Calculated properties

1. Ba4Sr4SiGe3 [P-43m]: hybrid DFT (HSE06) energy of mixing from BaSrSi and BaSrGe in the F-43m structure 0.063 meV/atom